In the lab, MgSiO3 (enstatite, Pbca) shows a band gap of 8.8 eV (300 K, normal-incidence specular reflectance). With HSE06, we obtain for high-temperature clinoenstatite (magnesium metasilicate) a computed Eg^dir of 6.73 eV. With HSE06, we obtain for monoclinic SbP₃O₉ in Cc, monoclinic a computed Eg^dir of 6.12 eV, a computed Eg^SOC of 5.98 eV, a density of 3.01 g/cm³ and a formation energy ΔEcp relative to the most competing phases of -10 meV atom⁻¹. With HSE06, we obtain for monoclinic GaBeCuSe₃ in Cc, monoclinic a computed Eg^dir of 2.11 eV, a density of 5.16 g/cm³ and a formation energy ΔEcp relative to the most competing phases of 27 meV atom⁻¹. With r2SCAN, we obtain for Ca2BiVO6 in Cmc21 a computed Eg^dir of 3.31 eV.